DFT results

* Mg14TiVO16 (space group P4/mmm): r²SCAN+U mean Bader charge on magnesium atoms 1.74 e, mean Bader charge on titanium atoms 1.51 e, mean Bader charge on vanadium atoms 1.45 e, mean Bader charge on oxygen atoms -1.71 e